Relaxed structures from a DFT study of NiCp2 adsorbed on Ni/Si-terminated NiSi(111) precovered with 5.2 Cl per nm²

They can include metastable forms and reference structures, such as a clean host or a free molecule. Learned potentials proposed many of the starting structures, and made any amorphous part.

A slab (Cl8Ni56Si64), relaxed in rev-vdW-DF2 with the first 68 atoms held:
128
Lattice="12.7812 0 0 -2.3901 12.0786 0 0 0 25" pbc="T T F"
Si 12.391 1.375 6
Si 5.402 4.395 6
Si 11.195 7.415 6
Si 4.207 10.434 6
Ni 7.761 0.351 6.214
Ni 0.773 3.371 6.214
Ni 6.566 6.391 6.214
Ni -0.422 9.41 6.214
Si 2.795 2.331 6.349
Si 8.588 5.351 6.349
Si 1.6 8.37 6.349
Si 7.393 11.39 6.349
Si 8.068 2.721 6.425
Si 1.08 5.741 6.425
Si 6.873 8.76 6.425
Si -0.115 11.78 6.425
Ni 10.09 1.681 6.56
Ni 3.102 4.701 6.56
Ni 8.895 7.721 6.56
Ni 1.907 10.74 6.56
Si 5.46 0.657 6.774
Si 11.253 3.677 6.774
Si 4.265 6.697 6.774
Si 10.058 9.716 6.774
Ni 4.741 2.824 7.511
Ni 10.534 5.844 7.511
Ni 3.546 8.863 7.511
Ni 9.339 11.883 7.511
Ni 1.213 1.257 7.78
Ni 7.007 4.277 7.78
Ni 0.018 7.296 7.78
Ni 5.811 10.316 7.78
Si 7.483 0.404 8.517
Si 0.494 3.424 8.517
Si 6.288 6.443 8.517
Si -0.701 9.463 8.517
Ni 8.646 2.4 8.731
Ni 1.658 5.42 8.731
Ni 7.451 8.439 8.731
Ni 0.463 11.459 8.731
Si 10.668 1.36 8.866
Si 3.16 1.75 8.942
Si 3.68 4.379 8.866
Si 8.953 4.77 8.942
Si 9.473 7.399 8.866
Si 1.965 7.789 8.942
Si 2.485 10.419 8.866
Si 7.758 10.809 8.942
Ni 5.182 0.71 9.077
Ni 10.975 3.73 9.077
Ni 3.987 6.749 9.077
Ni 9.78 9.769 9.077
Si 6.345 2.706 9.291
Si -0.643 5.725 9.291
Si 5.15 8.745 9.291
Si -1.838 11.765 9.291
Ni -0.167 1.853 10.028
Ni 5.627 4.873 10.028
Ni -1.362 7.892 10.028
Ni 4.432 10.912 10.028
Ni 9.087 0.286 10.296
Ni 2.099 3.305 10.296
Ni 7.892 6.325 10.296
Ni 0.903 9.345 10.296
Si 8.368 2.453 11.033
Si 1.38 5.472 11.033
Si 7.173 8.492 11.033
Si 0.185 11.512 11.033
Ni 9.554 4.481 11.234
Ni 2.557 7.476 11.188
Ni 8.322 10.497 11.25
Ni 3.734 1.458 11.294
Si 5.764 0.379 11.433
Si 11.56 3.398 11.429
Si 4.043 3.82 11.387
Si 4.563 6.419 11.423
Si 9.841 6.842 11.393
Si 10.348 9.437 11.428
Si 11.03 0.785 11.455
Ni 4.859 8.765 11.543
Si 2.854 9.84 11.46
Ni -2.134 11.775 11.535
Ni 6.092 2.751 11.617
Ni -0.892 5.781 11.616
Si 1.41 1.726 11.77
Si 7.249 4.744 11.756
Si 0.282 7.76 11.759
Si 6.023 10.782 11.773
Ni 0.682 3.947 12.649
Ni 7.683 0.923 12.657
Ni 6.424 6.922 12.735
Ni -0.551 9.937 12.733
Ni 9.925 2.328 12.828
Ni 2.957 5.358 12.835
Ni 8.753 8.36 12.833
Ni 1.74 11.365 12.82
Ni 4.452 3.379 13.546
Si 3.319 1.31 13.65
Si 9.205 4.375 13.579
Ni 10.264 6.44 13.572
Si 2.314 7.448 13.552
Si 7.991 10.412 13.637
Ni 11.554 0.418 13.65
Ni 3.386 9.517 13.682
Si -1.563 11.59 13.847
Ni 6.839 4.533 13.906
Ni -0.105 7.59 13.91
Si 5.442 8.592 13.861
Ni 1.028 1.711 13.953
Si 11.823 2.793 14.022
Ni 5.667 10.789 13.954
Si 3.657 11.851 14.017
Si 6.232 2.177 14.087
Si -0.734 5.219 14.07
Si 4.841 5.667 14.084
Si 10.654 8.705 14.091
Si 9.373 0.595 14.27
Si 2.334 3.617 14.256
Si 8.1 6.571 14.266
Si 1.159 9.597 14.27
Cl 6.936 3.197 15.909
Cl 0.036 6.262 15.867
Cl 4.532 6.196 16.1
Cl 10.392 9.282 16.103
Cl 9.255 0.792 16.344
Cl 2.111 3.667 16.329
Cl 7.935 6.865 16.312
Cl 1.051 10.001 16.309

A slab (Cl8Ni56Si64), relaxed in rev-vdW-DF2 with the first 68 atoms held:
128
Lattice="12.7812 0 0 -2.3901 12.0786 0 0 0 25" pbc="T T F"
Si 12.391 1.375 6
Si 5.402 4.395 6
Si 11.195 7.415 6
Si 4.207 10.434 6
Ni 7.761 0.351 6.214
Ni 0.773 3.371 6.214
Ni 6.566 6.391 6.214
Ni -0.422 9.41 6.214
Si 2.795 2.331 6.349
Si 8.588 5.351 6.349
Si 1.6 8.37 6.349
Si 7.393 11.39 6.349
Si 8.068 2.721 6.425
Si 1.08 5.741 6.425
Si 6.873 8.76 6.425
Si -0.115 11.78 6.425
Ni 10.09 1.681 6.56
Ni 3.102 4.701 6.56
Ni 8.895 7.721 6.56
Ni 1.907 10.74 6.56
Si 5.46 0.657 6.774
Si 11.253 3.677 6.774
Si 4.265 6.697 6.774
Si 10.058 9.716 6.774
Ni 4.741 2.824 7.511
Ni 10.534 5.844 7.511
Ni 3.546 8.863 7.511
Ni 9.339 11.883 7.511
Ni 1.213 1.257 7.78
Ni 7.007 4.277 7.78
Ni 0.018 7.296 7.78
Ni 5.811 10.316 7.78
Si 7.483 0.404 8.517
Si 0.494 3.424 8.517
Si 6.288 6.443 8.517
Si -0.701 9.463 8.517
Ni 8.646 2.4 8.731
Ni 1.658 5.42 8.731
Ni 7.451 8.439 8.731
Ni 0.463 11.459 8.731
Si 10.668 1.36 8.866
Si 3.16 1.75 8.942
Si 3.68 4.379 8.866
Si 8.953 4.77 8.942
Si 9.473 7.399 8.866
Si 1.965 7.789 8.942
Si 2.485 10.419 8.866
Si 7.758 10.809 8.942
Ni 5.182 0.71 9.077
Ni 10.975 3.73 9.077
Ni 3.987 6.749 9.077
Ni 9.78 9.769 9.077
Si 6.345 2.706 9.291
Si -0.643 5.725 9.291
Si 5.15 8.745 9.291
Si -1.838 11.765 9.291
Ni -0.167 1.853 10.028
Ni 5.627 4.873 10.028
Ni -1.362 7.892 10.028
Ni 4.432 10.912 10.028
Ni 9.087 0.286 10.296
Ni 2.099 3.305 10.296
Ni 7.892 6.325 10.296
Ni 0.903 9.345 10.296
Si 8.368 2.453 11.033
Si 1.38 5.472 11.033
Si 7.173 8.492 11.033
Si 0.185 11.512 11.033
Ni 3.73 1.448 11.242
Ni 9.522 4.468 11.241
Ni 2.534 7.487 11.241
Ni 8.328 10.508 11.242
Si 5.754 0.373 11.43
Si 11.032 0.794 11.447
Si 11.547 3.392 11.43
Si 4.043 3.814 11.448
Si 4.559 6.412 11.43
Si 9.836 6.833 11.448
Si 10.352 9.431 11.43
Si 2.848 9.853 11.448
Ni 6.053 2.715 11.534
Ni -0.935 5.734 11.534
Ni 4.858 8.754 11.534
Ni -2.129 11.774 11.534
Si 1.439 1.708 11.762
Si 7.232 4.727 11.762
Si 0.243 7.747 11.763
Si 6.036 10.767 11.762
Ni 7.636 0.912 12.715
Ni 0.648 3.933 12.715
Ni 6.442 6.952 12.715
Ni -0.547 9.972 12.715
Ni 9.958 2.347 12.842
Ni 2.97 5.368 12.842
Ni 8.763 8.387 12.842
Ni 1.775 11.407 12.842
Ni 11.56 0.416 13.632
Si 3.389 1.371 13.626
Ni 4.572 3.437 13.633
Si 9.182 4.39 13.626
Ni 10.365 6.456 13.633
Si 2.194 7.411 13.626
Ni 3.377 9.476 13.633
Si 7.986 10.429 13.626
Si 6.644 2.571 13.848
Si -0.343 5.591 13.848
Si 5.448 8.61 13.848
Si -1.539 11.63 13.848
Ni 1.076 1.732 13.937
Ni 6.869 4.752 13.937
Ni -0.119 7.773 13.937
Ni 5.673 10.791 13.937
Si 11.814 2.717 14.13
Si 4.827 5.737 14.13
Si 10.619 8.756 14.131
Si 3.631 11.777 14.131
Si 9.375 0.618 14.277
Si 2.387 3.638 14.276
Si 8.18 6.657 14.277
Si 1.191 9.678 14.276
Cl 5.704 0.362 16.11
Cl 11.497 3.382 16.109
Cl 4.51 6.402 16.11
Cl 10.302 9.422 16.11
Cl 9.138 0.863 16.324
Cl 2.15 3.882 16.324
Cl 7.942 6.902 16.324
Cl 0.954 9.922 16.324

A slab (Cl8Ni56Si64), relaxed in rev-vdW-DF2 with the first 68 atoms held:
128
Lattice="12.7812 0 0 -2.3901 12.0786 0 0 0 25" pbc="T T F"
Si 12.391 1.375 6
Si 5.402 4.395 6
Si 11.195 7.415 6
Si 4.207 10.434 6
Ni 7.761 0.351 6.214
Ni 0.773 3.371 6.214
Ni 6.566 6.391 6.214
Ni -0.422 9.41 6.214
Si 2.795 2.331 6.349
Si 8.588 5.351 6.349
Si 1.6 8.37 6.349
Si 7.393 11.39 6.349
Si 8.068 2.721 6.425
Si 1.08 5.741 6.425
Si 6.873 8.76 6.425
Si -0.115 11.78 6.425
Ni 10.09 1.681 6.56
Ni 3.102 4.701 6.56
Ni 8.895 7.721 6.56
Ni 1.907 10.74 6.56
Si 5.46 0.657 6.774
Si 11.253 3.677 6.774
Si 4.265 6.697 6.774
Si 10.058 9.716 6.774
Ni 4.741 2.824 7.511
Ni 10.534 5.844 7.511
Ni 3.546 8.863 7.511
Ni 9.339 11.883 7.511
Ni 1.213 1.257 7.78
Ni 7.007 4.277 7.78
Ni 0.018 7.296 7.78
Ni 5.811 10.316 7.78
Si 7.483 0.404 8.517
Si 0.494 3.424 8.517
Si 6.288 6.443 8.517
Si -0.701 9.463 8.517
Ni 8.646 2.4 8.731
Ni 1.658 5.42 8.731
Ni 7.451 8.439 8.731
Ni 0.463 11.459 8.731
Si 10.668 1.36 8.866
Si 3.16 1.75 8.942
Si 3.68 4.379 8.866
Si 8.953 4.77 8.942
Si 9.473 7.399 8.866
Si 1.965 7.789 8.942
Si 2.485 10.419 8.866
Si 7.758 10.809 8.942
Ni 5.182 0.71 9.077
Ni 10.975 3.73 9.077
Ni 3.987 6.749 9.077
Ni 9.78 9.769 9.077
Si 6.345 2.706 9.291
Si -0.643 5.725 9.291
Si 5.15 8.745 9.291
Si -1.838 11.765 9.291
Ni -0.167 1.853 10.028
Ni 5.627 4.873 10.028
Ni -1.362 7.892 10.028
Ni 4.432 10.912 10.028
Ni 9.087 0.286 10.296
Ni 2.099 3.305 10.296
Ni 7.892 6.325 10.296
Ni 0.903 9.345 10.296
Si 8.368 2.453 11.033
Si 1.38 5.472 11.033
Si 7.173 8.492 11.033
Si 0.185 11.512 11.033
Ni 9.551 4.475 11.246
Ni 2.565 7.49 11.221
Ni 8.344 10.492 11.193
Ni 3.733 1.449 11.277
Si 5.766 0.388 11.421
Si 11.562 3.396 11.438
Si 4.049 3.808 11.404
Si 4.578 6.427 11.42
Si 9.835 6.843 11.39
Si 10.353 9.437 11.425
Si 2.859 9.847 11.409
Si 11.03 0.784 11.461
Ni -2.136 11.782 11.542
Ni 6.094 2.751 11.618
Ni -0.898 5.779 11.615
Ni 4.902 8.802 11.62
Si 1.416 1.726 11.773
Si 7.234 4.754 11.768
Si 0.265 7.765 11.761
Si 6.056 10.791 11.773
Ni 7.689 0.903 12.66
Ni 0.689 3.952 12.655
Ni 6.485 6.953 12.65
Ni -0.564 9.946 12.738
Ni 9.922 2.314 12.841
Ni 2.94 5.349 12.809
Ni 8.745 8.37 12.846
Ni 1.737 11.367 12.804
Si 8.121 10.475 13.544
Si 3.347 1.337 13.644
Ni 4.48 3.413 13.585
Si 9.209 4.369 13.584
Ni 10.263 6.438 13.556
Si 2.239 7.412 13.571
Ni 3.295 9.486 13.613
Ni 11.574 0.467 13.675
Ni 6.821 4.567 13.926
Ni -0.132 7.588 13.921
Ni 5.662 10.653 13.939
Si -1.549 11.616 13.854
Ni 1.051 1.737 13.964
Si 11.832 2.812 14.041
Si 4.859 5.762 13.987
Si 3.663 11.808 13.981
Si 6.244 2.151 14.07
Si -0.736 5.223 14.074
Si 5.066 8.208 14.052
Si 10.637 8.711 14.094
Si 9.352 0.532 14.266
Si 2.347 3.638 14.27
Si 8.109 6.559 14.256
Si 1.119 9.608 14.271
Cl 5.912 9.242 15.817
Cl 6.994 3.123 15.888
Cl -0.049 6.249 15.908
Cl 10.352 9.26 16.109
Cl 9.31 0.735 16.344
Cl 2.297 3.881 16.342
Cl 7.967 6.671 16.331
Cl 1.032 10.032 16.308

A slab (Cl8Ni56Si64), relaxed in rev-vdW-DF2 with the first 68 atoms held:
128
Lattice="12.7812 0 0 -2.3901 12.0786 0 0 0 25" pbc="T T F"
Si 12.391 1.375 6
Si 5.402 4.395 6
Si 11.195 7.415 6
Si 4.207 10.434 6
Ni 7.761 0.351 6.214
Ni 0.773 3.371 6.214
Ni 6.566 6.391 6.214
Ni -0.422 9.41 6.214
Si 2.795 2.331 6.349
Si 8.588 5.351 6.349
Si 1.6 8.37 6.349
Si 7.393 11.39 6.349
Si 8.068 2.721 6.425
Si 1.08 5.741 6.425
Si 6.873 8.76 6.425
Si -0.115 11.78 6.425
Ni 10.09 1.681 6.56
Ni 3.102 4.701 6.56
Ni 8.895 7.721 6.56
Ni 1.907 10.74 6.56
Si 5.46 0.657 6.774
Si 11.253 3.677 6.774
Si 4.265 6.697 6.774
Si 10.058 9.716 6.774
Ni 4.741 2.824 7.511
Ni 10.534 5.844 7.511
Ni 3.546 8.863 7.511
Ni 9.339 11.883 7.511
Ni 1.213 1.257 7.78
Ni 7.007 4.277 7.78
Ni 0.018 7.296 7.78
Ni 5.811 10.316 7.78
Si 7.483 0.404 8.517
Si 0.494 3.424 8.517
Si 6.288 6.443 8.517
Si -0.701 9.463 8.517
Ni 8.646 2.4 8.731
Ni 1.658 5.42 8.731
Ni 7.451 8.439 8.731
Ni 0.463 11.459 8.731
Si 10.668 1.36 8.866
Si 3.16 1.75 8.942
Si 3.68 4.379 8.866
Si 8.953 4.77 8.942
Si 9.473 7.399 8.866
Si 1.965 7.789 8.942
Si 2.485 10.419 8.866
Si 7.758 10.809 8.942
Ni 5.182 0.71 9.077
Ni 10.975 3.73 9.077
Ni 3.987 6.749 9.077
Ni 9.78 9.769 9.077
Si 6.345 2.706 9.291
Si -0.643 5.725 9.291
Si 5.15 8.745 9.291
Si -1.838 11.765 9.291
Ni -0.167 1.853 10.028
Ni 5.627 4.873 10.028
Ni -1.362 7.892 10.028
Ni 4.432 10.912 10.028
Ni 9.087 0.286 10.296
Ni 2.099 3.305 10.296
Ni 7.892 6.325 10.296
Ni 0.903 9.345 10.296
Si 8.368 2.453 11.033
Si 1.38 5.472 11.033
Si 7.173 8.492 11.033
Si 0.185 11.512 11.033
Ni 2.556 7.482 11.189
Ni 8.328 10.503 11.242
Ni 3.724 1.442 11.252
Ni 9.531 4.486 11.28
Si 5.748 0.369 11.432
Si 11.562 3.407 11.426
Si 4.038 3.813 11.445
Si 4.559 6.41 11.426
Si 9.838 6.845 11.394
Si 10.358 9.445 11.425
Si 11.033 0.788 11.46
Ni 6.048 2.713 11.531
Ni 4.858 8.763 11.539
Si 2.85 9.85 11.452
Ni -2.13 11.782 11.538
Ni -0.894 5.777 11.62
Si 1.419 1.725 11.771
Si 7.219 4.735 11.762
Si 0.276 7.761 11.754
Si 6.042 10.769 11.767
Ni 7.63 0.916 12.718
Ni 0.699 3.944 12.652
Ni 6.418 6.961 12.717
Ni -0.545 9.941 12.735
Ni 9.93 2.337 12.813
Ni 8.763 8.386 12.829
Ni 1.772 11.387 12.849
Ni 2.958 5.369 12.85
Si 2.304 7.449 13.549
Si 3.383 1.349 13.63
Ni 4.558 3.427 13.625
Si 9.112 4.358 13.643
Ni 10.251 6.42 13.565
Si 8.001 10.438 13.638
Ni 11.559 0.434 13.665
Ni 3.381 9.508 13.651
Si 6.618 2.563 13.846
Ni 6.822 4.749 13.937
Ni -0.103 7.569 13.902
Si 5.43 8.613 13.866
Ni 5.681 10.799 13.941
Si -1.546 11.606 13.851
Ni 1.066 1.72 13.952
Si 11.845 2.789 14.002
Si -0.746 5.206 14.082
Si 10.664 8.693 14.081
Si 3.633 11.79 14.145
Si 4.79 5.742 14.152
Si 9.366 0.631 14.283
Si 2.386 3.613 14.256
Si 8.117 6.671 14.273
Si 1.162 9.597 14.27
Cl 0.043 6.244 15.867
Cl 5.739 0.376 16.131
Cl 4.44 6.331 16.148
Cl 10.382 9.263 16.09
Cl 9.214 1.072 16.314
Cl 2.123 3.634 16.326
Cl 7.878 6.934 16.318
Cl 1 9.885 16.317

A slab (C10Cl8H10Ni57Si64), relaxed in rev-vdW-DF2 with the first 68 atoms held:
149
Lattice="12.7812 0 0 -2.3901 12.0786 0 0 0 30" pbc="T T F"
Si 12.391 1.375 6
Si 5.402 4.395 6
Si 11.195 7.415 6
Si 4.207 10.434 6
Ni 7.761 0.351 6.214
Ni 0.773 3.371 6.214
Ni 6.566 6.391 6.214
Ni -0.422 9.41 6.214
Si 2.795 2.331 6.349
Si 8.588 5.351 6.349
Si 1.6 8.37 6.349
Si 7.393 11.39 6.349
Si 8.068 2.721 6.425
Si 1.08 5.741 6.425
Si 6.873 8.76 6.425
Si -0.115 11.78 6.425
Ni 10.09 1.681 6.56
Ni 3.102 4.701 6.56
Ni 8.895 7.721 6.56
Ni 1.907 10.74 6.56
Si 5.46 0.657 6.774
Si 11.253 3.677 6.774
Si 4.265 6.697 6.774
Si 10.058 9.716 6.774
Ni 4.741 2.824 7.511
Ni 10.534 5.844 7.511
Ni 3.546 8.863 7.511
Ni 9.339 11.883 7.511
Ni 1.213 1.257 7.78
Ni 7.007 4.277 7.78
Ni 0.018 7.296 7.78
Ni 5.811 10.316 7.78
Si 7.483 0.404 8.517
Si 0.494 3.424 8.517
Si 6.288 6.443 8.517
Si -0.701 9.463 8.517
Ni 8.646 2.4 8.731
Ni 1.658 5.42 8.731
Ni 7.451 8.439 8.731
Ni 0.463 11.459 8.731
Si 10.668 1.36 8.866
Si 3.16 1.75 8.942
Si 3.68 4.379 8.866
Si 8.953 4.77 8.942
Si 9.473 7.399 8.866
Si 1.965 7.789 8.942
Si 2.485 10.419 8.866
Si 7.758 10.809 8.942
Ni 5.182 0.71 9.077
Ni 10.975 3.73 9.077
Ni 3.987 6.749 9.077
Ni 9.78 9.769 9.077
Si 6.345 2.706 9.291
Si -0.643 5.725 9.291
Si 5.15 8.745 9.291
Si -1.838 11.765 9.291
Ni -0.167 1.853 10.028
Ni 5.627 4.873 10.028
Ni -1.362 7.892 10.028
Ni 4.432 10.912 10.028
Ni 9.087 0.286 10.296
Ni 2.099 3.305 10.296
Ni 7.892 6.325 10.296
Ni 0.903 9.345 10.296
Si 8.368 2.453 11.033
Si 1.38 5.472 11.033
Si 7.173 8.492 11.033
Si 0.185 11.512 11.033
Ni 3.762 1.45 11.215
Ni 9.527 4.457 11.238
Ni 8.361 10.509 11.218
Ni 2.543 7.498 11.282
Si 5.769 0.385 11.448
Si 11.037 0.791 11.386
Si 11.541 3.393 11.429
Si 4.047 3.81 11.432
Si 4.569 6.43 11.419
Si 10.366 9.431 11.423
Si 2.844 9.865 11.398
Ni -0.935 5.737 11.529
Si 9.841 6.821 11.453
Ni 6.08 2.741 11.58
Ni 4.885 8.79 11.573
Ni -2.083 11.809 11.604
Si 7.246 4.751 11.745
Si 6.048 10.79 11.746
Si 1.484 1.714 11.764
Si 0.223 7.758 11.764
Ni -0.508 9.969 12.643
Ni 7.618 0.934 12.747
Ni 0.65 3.89 12.703
Ni 9.953 2.313 12.847
Ni 2.969 5.347 12.827
Ni 6.421 6.973 12.751
Ni 8.727 8.349 12.822
Ni 1.747 11.389 12.851
Ni 11.502 0.395 13.547
Si 8.025 10.409 13.545
Si 3.53 1.409 13.589
Ni 4.556 3.477 13.627
Si 9.168 4.362 13.628
Ni 10.362 6.445 13.647
Si 2.188 7.361 13.639
Ni 3.289 9.456 13.57
Si -0.373 5.523 13.839
Ni 1.106 1.528 13.918
Ni 6.841 4.711 13.886
Ni -0.141 7.719 13.944
Ni 5.658 10.668 13.896
Si 5.178 8.399 13.998
Si 10.639 8.805 14.002
Si 6.561 2.503 14.088
Si 11.869 2.659 14.075
Si -1.907 11.234 14.066
Si 3.627 11.772 14.105
Si 2.343 3.568 14.24
Si 4.808 5.751 14.173
Si 1.153 9.622 14.232
Si 9.352 0.517 14.25
Si 8.171 6.597 14.256
Cl 1.219 0.176 15.903
Cl 5.805 9.351 15.922
C 6.109 0.365 15.975
C 6.53 1.858 15.965
Cl 11.524 3.262 16.079
H 7.551 2.04 16.327
Cl 2.008 4.024 16.253
Cl 4.593 6.147 16.258
Cl 8.108 6.808 16.335
Cl 0.788 9.45 16.313
Cl 9.528 0.577 16.356
H 4.502 11.784 16.384
C 4.863 0.36 16.796
C 5.469 2.551 16.756
H 5.426 3.636 16.861
C 4.353 1.682 16.953
H 1.886 11.539 16.968
H 3.345 1.966 17.243
Ni 5.635 1.366 18.376
H 8.316 1.706 19.248
H 4.793 11.332 19.459
C 7.313 1.489 19.609
C 6.717 0.201 19.717
C 6.337 2.457 20.024
H 6.479 3.535 20.037
C 5.381 0.373 20.22
C 5.161 1.762 20.436
H 2.275 11.654 20.401
H 4.242 2.218 20.795

A slab (C10Cl8H10Ni57Si64), relaxed in rev-vdW-DF2 with the first 68 atoms held:
149
Lattice="12.7812 0 0 -2.3901 12.0786 0 0 0 30" pbc="T T F"
Si 12.391 1.375 6
Si 5.402 4.395 6
Si 11.195 7.415 6
Si 4.207 10.434 6
Ni 7.761 0.351 6.214
Ni 0.773 3.371 6.214
Ni 6.566 6.391 6.214
Ni -0.422 9.41 6.214
Si 2.795 2.331 6.349
Si 8.588 5.351 6.349
Si 1.6 8.37 6.349
Si 7.393 11.39 6.349
Si 8.068 2.721 6.425
Si 1.08 5.741 6.425
Si 6.873 8.76 6.425
Si -0.115 11.78 6.425
Ni 10.09 1.681 6.56
Ni 3.102 4.701 6.56
Ni 8.895 7.721 6.56
Ni 1.907 10.74 6.56
Si 5.46 0.657 6.774
Si 11.253 3.677 6.774
Si 4.265 6.697 6.774
Si 10.058 9.716 6.774
Ni 4.741 2.824 7.511
Ni 10.534 5.844 7.511
Ni 3.546 8.863 7.511
Ni 9.339 11.883 7.511
Ni 1.213 1.257 7.78
Ni 7.007 4.277 7.78
Ni 0.018 7.296 7.78
Ni 5.811 10.316 7.78
Si 7.483 0.404 8.517
Si 0.494 3.424 8.517
Si 6.288 6.443 8.517
Si -0.701 9.463 8.517
Ni 8.646 2.4 8.731
Ni 1.658 5.42 8.731
Ni 7.451 8.439 8.731
Ni 0.463 11.459 8.731
Si 10.668 1.36 8.866
Si 3.16 1.75 8.942
Si 3.68 4.379 8.866
Si 8.953 4.77 8.942
Si 9.473 7.399 8.866
Si 1.965 7.789 8.942
Si 2.485 10.419 8.866
Si 7.758 10.809 8.942
Ni 5.182 0.71 9.077
Ni 10.975 3.73 9.077
Ni 3.987 6.749 9.077
Ni 9.78 9.769 9.077
Si 6.345 2.706 9.291
Si -0.643 5.725 9.291
Si 5.15 8.745 9.291
Si -1.838 11.765 9.291
Ni -0.167 1.853 10.028
Ni 5.627 4.873 10.028
Ni -1.362 7.892 10.028
Ni 4.432 10.912 10.028
Ni 9.087 0.286 10.296
Ni 2.099 3.305 10.296
Ni 7.892 6.325 10.296
Ni 0.903 9.345 10.296
Si 8.368 2.453 11.033
Si 1.38 5.472 11.033
Si 7.173 8.492 11.033
Si 0.185 11.512 11.033
Ni 3.76 1.444 11.216
Ni 9.534 4.465 11.245
Ni 2.532 7.487 11.232
Ni 8.343 10.511 11.25
Si 11.034 0.79 11.396
Si 11.546 3.39 11.431
Si 4.044 3.802 11.438
Si 4.56 6.419 11.415
Si 9.843 6.837 11.438
Si 10.367 9.444 11.427
Si 5.768 0.373 11.455
Ni -0.933 5.733 11.53
Ni 4.858 8.759 11.531
Si 2.845 9.858 11.453
Ni 6.076 2.734 11.581
Ni -2.097 11.797 11.551
Si 7.255 4.739 11.734
Si 6.034 10.773 11.748
Si 1.479 1.713 11.775
Si 0.231 7.754 11.76
Ni 7.624 0.942 12.74
Ni 0.647 3.917 12.706
Ni 6.438 6.954 12.694
Ni 2.97 5.372 12.809
Ni 8.767 8.363 12.841
Ni -0.565 9.985 12.78
Ni 9.954 2.317 12.852
Ni 1.752 11.402 12.87
Ni 11.535 0.39 13.552
Si 3.5 1.436 13.579
Ni 4.559 3.491 13.64
Si 9.159 4.356 13.625
Ni 10.355 6.422 13.617
Si 2.2 7.4 13.601
Ni 3.384 9.486 13.633
Si 8.002 10.394 13.609
Si -0.368 5.55 13.85
Si 5.436 8.591 13.848
Ni 1.116 1.678 13.943
Ni 6.844 4.731 13.876
Ni -0.128 7.733 13.928
Ni 5.669 10.771 13.914
Si -1.696 11.495 13.99
Si 6.588 2.531 14.081
Si 11.841 2.681 14.097
Si 4.826 5.765 14.114
Si 3.625 11.803 14.143
Si 8.17 6.609 14.241
Si 10.602 8.727 14.153
Si 9.394 0.54 14.256
Si 2.353 3.669 14.265
Si 1.208 9.621 14.258
Cl 1.274 0.335 15.946
C 6.08 0.454 15.996
C 6.569 1.926 15.966
Cl 11.484 3.272 16.101
Cl 4.521 6.435 16.112
Cl 10.284 9.2 16.193
H 7.6 2.068 16.318
Cl 1.999 4.201 16.261
Cl 7.91 6.758 16.307
Cl 0.993 9.499 16.35
Cl 9.5 0.507 16.372
H 4.433 11.852 16.444
C 4.814 0.526 16.787
C 5.544 2.679 16.751
C 4.377 1.876 16.929
H 5.562 3.766 16.852
H 1.778 11.744 16.946
H 3.381 2.216 17.198
Ni 5.602 1.493 18.382
H 8.284 1.5 19.326
H 4.441 11.304 19.558
C 7.252 1.427 19.66
C 6.487 0.233 19.779
C 6.399 2.525 20.02
H 6.681 3.575 20.012
C 5.172 0.59 20.241
C 5.131 2.002 20.414
H 1.964 11.977 20.421
H 4.272 2.585 20.734
